zircon-type LuVO4 (I4_1/amd, tetragonal), +3% uniaxial strain along [001] | PET-OMat-S (machine-learned potential) | frequency of the lowest Γ-point optical mode (negative values denote imaginary frequencies) 87.47 cm^-1
ZrNBr, 2D slab, +2% biaxial strain in its plane | DFT (LDA) | frequency of the lowest Γ-point optical mode (negative values denote imaginary frequencies) 44.54 cm^-1